- Ti4NiPt3Ge4 (P-43m): LDA (remark: doubtful: it includes the strain energy of another functional's geometry) energy of mixing ΔE_mix (reference states: TiPtGe and TiNiGe, both in space group F-43m) 14.72 meV atom⁻¹
- PtNi3Ti4Ge4 (P-43m): LDA (remark: doubtful: it includes the strain energy of another functional's geometry) energy of mixing ΔE_mix (reference states: TiPtGe and TiNiGe, both in space group F-43m) 19.52 meV atom⁻¹